Simulation summary

According to r²SCAN molecular dynamics, one impact of a neutral 25 eV F atom on fluorinated monoclinic HfO2(-111), with 18.3 F per nm² (incident along the normal, aimed at a point 0.1 Å from the highest Hf atom, on a line that passes 0.54 Å from F 1.8 Å above the top and 0.10 Å from Hf at the top, slab at 0 K, depths below the host's highest atom, negative above it) (remark: one trajectory, not a mean) has a potential energy change at 0.6 fs of -0.02 eV, a potential energy change at 4.5 fs of -0.07 eV, a potential energy change at 8.5 fs of 1.01 eV, a potential energy change at 12.9 fs of 9.30 eV, a potential energy change at 14.4 fs of 10.65 eV and a potential energy change at 19.7 fs of 1.25 eV. According to r²SCAN molecular dynamics, the recoil ejection of Al from the surface of clean Al(110) + 6.7 Br/nm² (Al launched straight out along the surface normal, E_recoil = 9.541 eV, 7×Al-Al + 2×Al-Br bonds, 2.24 Å under the highest atom, A = 0.90 nm², T = 0 K, one run) has a potential energy change at 6.6 fs of 0.71 eV, a potential energy change at 13.85 fs of 3.42 eV, a potential energy change at 21.97 fs of 5.55 eV, a potential energy change at 44 fs of 3.15 eV, a potential energy change at 149.56 fs of 6.64 eV and a potential energy change at 211.89 fs of 7.19 eV.